First-principles data

An O atom (bonded to 2 In and 2 Zn; 3.00 Å from the defect) at an O vacancy holding one H (charge -1; as H on metal; the missing O was bonded to 1 In and 3 Zn; nearest metals Zn at 1.3 Å, In at 2.0 Å, Zn at 2.1 Å, Zn at 2.3 Å and Zn at 3.1 Å) in a-In-Zn-O (cation ratio In:Zn = 1:3) was studied in LAK on r2SCAN geometries (remark: such values missed their lab check; a learned potential made the glass; it may ionize in a larger cell; metals trap two of the electrons, and in HSE06 such forms are almost never as stable as charge +1), where its C_Q(¹⁷O) equals 3.75 MHz. Within LAK on r2SCAN geometries, an O atom (bonded to 4 In; 2.81 Å from the defect) at interstitial H (charge +1; as a hydroxyl; nearest metals Ga at 2.4 Å, In at 2.6 Å, In at 2.7 Å, In at 2.8 Å and In at 3.1 Å) in amorphous In-Ga oxide (In:Ga = 3:1) (remark: such values missed their lab check; a learned potential made the glass; the sign means little, as η is near 1) is found to have a C_Q(¹⁷O) of 1.79 MHz. An O atom (bonded to 1 Ga and 2 Zn; to 2 Ga and 1 Zn without the defect; 1.93 Å from the defect) at an O vacancy (charge +2; the missing O was bonded to 1 Ga and 3 Zn; nearest metals Zn at 2.2 Å, Ga at 2.3 Å, Zn at 2.5 Å, Zn at 2.6 Å and Ga at 3.1 Å) in amorphous In-Ga-Zn oxide (In:Ga:Zn = 1:3:6) was studied in DFT-r2SCAN (remark: such values missed their lab check; a learned potential made the glass; includes a lasting rearrangement of the glass), where its C_Q(¹⁷O) equals -4.95 MHz and its asymmetry parameter η of the electric field gradient tensor equals 0.55. Within DFT-r2SCAN, an O atom (bonded to 2 Ga and 1 Zn; 3.13 Å from the defect) at interstitial H (charge -1; as a hydroxyl; nearest metals Ga at 2.4 Å, Zn at 2.6 Å, In at 2.8 Å, Ga at 3.0 Å and Ga at 3.1 Å) in amorphous In-Ga-Zn oxide (In:Ga:Zn = 2:3:1) (remark: such values missed their lab check; a learned potential made the glass; metals trap two of the electrons, and in HSE06 such forms are almost never as stable as charge +1; includes a lasting rearrangement of the glass) is found to have a C_Q(¹⁷O) of 4.96 MHz and an asymmetry parameter η of the electric field gradient tensor of 0.61. An O atom (bonded to 2 In and 1 Ga; to 3 In and 1 Ga without the defect; 3.02 Å from the defect) at an O vacancy holding one H (charge -1; as H on metal; the missing O was bonded to 2 In and 1 Ga; nearest metals In at 1.6 Å, Ga at 1.8 Å, In at 2.2 Å, In at 3.5 Å and In at 3.5 Å) in amorphous In-Ga oxide (In:Ga = 2:1) was studied in LAK on r2SCAN geometries (remark: such values missed their lab check; a learned potential made the glass; it may ionize in a larger cell; metals trap two of the electrons, and in HSE06 such forms are almost never as stable as charge +1), where its C_Q(¹⁷O) equals 3.26 MHz. Within HSE06 on r2SCAN geometries, an O atom (bonded to 2 Ga and 1 Zn; 2.88 Å from the defect) at an O vacancy with one H 4.3 Å away (charge +1; as H on metal; the missing O was bonded to 2 In and 1 Ga; the metals nearest to the vacant site are Ga at 1.9 Å, In at 2.4 Å, In at 2.9 Å, Zn at 3.3 Å and Zn at 4.0 Å) in amorphous InGaZnO4 of low density (4.75 g/cm³) (remark: such values missed their lab check; a learned potential made the glass) is found to have a C_Q(¹⁷O) of 4.72 MHz. Within r2SCAN with semicore states, an O atom (bonded to 2 In and 1 Ga at 1.84 to 2.15 Å) in amorphous indium gallium zinc oxide with an atomic ratio of In:Ga:Zn = 3:2:1 (defect-free, quenched sample 3) (remark: such values missed their lab check; a learned potential made the glass) is found to have a C_Q(¹⁷O) of 4.61 MHz. An O atom (bonded to 3 In; 3.08 Å from the defect) at an O vacancy holding two H (charge +2; as one H on metal and a hydroxyl; the missing O was bonded to 3 In and 1 Zn; nearest metals Zn at 1.9 Å, In at 2.1 Å, In at 2.2 Å, Ga at 3.7 Å and In at 3.8 Å) in amorphous In-Ga-Zn oxide (In:Ga:Zn = 2:1:2) was studied in HSE06 on r2SCAN geometries (remark: such values missed their lab check; a learned potential made the glass; the sign means little, as η is near 1), where its C_Q(¹⁷O) equals -3.82 MHz. An O atom (bonded to 4 Zn; 2.94 Å from the defect) at interstitial H (charge -1; as H on metal; nearest metals Zn at 1.7 Å, Zn at 1.9 Å, Zn at 2.5 Å, Zn at 2.8 Å and Zn at 3.1 Å) in amorphous indium gallium zinc oxide with an atomic ratio of In:Ga:Zn = 2:1:3 was studied in DFT-r2SCAN (remark: such values missed their lab check; a learned potential made the glass; usually not the lowest form at this charge; includes a lasting rearrangement of the glass), where its C_Q(¹⁷O) equals -1.64 MHz and its asymmetry parameter η of the electric field gradient tensor equals 0.66. An O atom (bonded to 1 Ga and 2 Zn; 3.34 Å from the defect) at an O vacancy (charge +2; the missing O was bonded to 1 Ga and 3 Zn; nearest metals Ga at 2.1 Å, Zn at 2.7 Å, Zn at 2.8 Å, Zn at 2.9 Å and Ga at 3.2 Å) in a-Ga-Zn-O (cation ratio Ga:Zn = 1:1) was studied in DFT-r2SCAN (remark: such values missed their lab check; a learned potential made the glass; includes a lasting rearrangement of the glass), where its C_Q(¹⁷O) equals 4.28 MHz and its asymmetry parameter η of the electric field gradient tensor equals 0.62. An O atom (bonded to 1 Ga and 2 Zn; 2.69 Å from the defect) at interstitial H (charge -1; as H on metal; nearest metals Zn at 1.6 Å, Zn at 1.6 Å, Ga at 3.0 Å, Zn at 3.5 Å and Zn at 3.6 Å) in a-Ga-Zn-O (cation ratio Ga:Zn = 1:2) was studied in LAK on r2SCAN geometries (remark: such values missed their lab check; a learned potential made the glass; usually not the lowest form at this charge; includes a lasting rearrangement of the glass), where its C_Q(¹⁷O) equals 4.60 MHz. An O atom (bonded to 1 Ga and 3 Zn; 2.95 Å from the defect) at an O vacancy (charge +2; the missing O was bonded to 1 Ga and 3 Zn; nearest metals Zn at 2.3 Å, Zn at 2.4 Å, Zn at 2.5 Å, Ga at 3.1 Å and Zn at 3.4 Å) in a-Ga-Zn-O (cation ratio Ga:Zn = 1:5) was studied in DFT-r2SCAN (remark: such values missed their lab check; a learned potential made the glass; includes a lasting rearrangement of the glass), where its C_Q(¹⁷O) equals 4.34 MHz and its asymmetry parameter η of the electric field gradient tensor equals 0.73. An O atom (bonded to 2 In and 2 Zn; 3.64 Å from the defect) (the higher in coupling of 2 such) at an O vacancy with one H 3.2 Å away (charge -1; as H on metal; the missing O was bonded to 1 In, 1 Ga and 1 Zn; the metals nearest to the vacant site are In at 1.7 Å, In at 2.0 Å, In at 2.3 Å, Zn at 2.3 Å and Zn at 3.7 Å) in amorphous In-Ga-Zn oxide (In:Ga:Zn = 5:1:6) was studied in LAK on r2SCAN geometries (remark: such values missed their lab check; a learned potential made the glass; the structure isn't a minimum in HSE06; metals trap two of the electrons, and in HSE06 such forms are almost never as stable as charge +1), where its C_Q(¹⁷O) equals -3.07 MHz. Within DFT-r2SCAN, an O atom (bonded to 1 In, 1 Ga and 1 Zn; 3.35 Å from the defect) at interstitial H (charge -1; as a hydroxyl; nearest metals Ga at 2.4 Å, Zn at 2.6 Å, In at 3.0 Å, Ga at 3.1 Å and Ga at 3.5 Å) in amorphous indium gallium zinc oxide with an atomic ratio of In:Ga:Zn = 1:2:1 (remark: such values missed their lab check; a learned potential made the glass; it may ionize in a larger cell; metals trap two of the electrons, and in HSE06 such forms are almost never as stable as charge +1) is found to have a C_Q(¹⁷O) of 3.71 MHz and an asymmetry parameter η of the electric field gradient tensor of 0.30. Within DFT-r2SCAN, an O atom (bonded to 2 In and 2 Ga; 2.50 Å from the defect) at an O vacancy with one H 2.8 Å away (charge -1; as H on metal; the missing O was bonded to 3 In and 1 Ga; the metals nearest to the vacant site are Ga at 1.4 Å, In at 2.0 Å, In at 2.5 Å, In at 3.6 Å and Ga at 3.9 Å) in amorphous indium gallium zinc oxide with an atomic ratio of In:Ga:Zn = 3:1:1 (remark: such values missed their lab check; a learned potential made the glass; metals trap two of the electrons, and in HSE06 such forms are almost never as stable as charge +1) is found to have a C_Q(¹⁷O) of 2.31 MHz and an asymmetry parameter η of the electric field gradient tensor of 0.47. Within HSE06 on r2SCAN geometries, an O atom (bonded to 3 Ga; 1.79 Å from the defect) at an O vacancy (charge 0; the missing O was bonded to 3 Ga; nearest metals Ga at 1.4 Å, Ga at 1.7 Å, Ga at 2.0 Å, Ga at 3.3 Å and Ga at 3.7 Å) in amorphous indium gallium zinc oxide with an atomic ratio of In:Ga:Zn = 1:4:1 (remark: such values missed their lab check; a learned potential made the glass; includes a lasting rearrangement of the glass) is found to have a C_Q(¹⁷O) of 6.29 MHz.